| Formula | Space group | Case | Functional | Result |
|---|---|---|---|---|
| MgS | F-43m | carriers: both | a thermal average over PBEsol's bands (fitted to HSE06's) | n-type conductivity effective mass from HSE06 bands 0.279 m₀ |
| ZnAlSbTe | R3m, rhombohedral | - | r2SCAN's bands fitted to HSE06's (with spin-orbit coupling) | HSE06+SOC band gap of the bands used 1.75 eV |
| palladium gold boride Pd4AuB | C2/m, monoclinic | (11-2) face | r²SCAN | E_surf 1.6 J/m² |
| cesium iridium oxide Cs4IrO4 | C2/m, monoclinic | - | HSE06 | calculated min. direct gap 2.27 eV |